First-principles data

* Cr4La4O11 in P2/c: r2SCAN+U ΔEf -3.1 eV/atom
* NbCrO5 in P4/nmm: r2SCAN+U+rVV10 ΔEf -2.3 eV/atom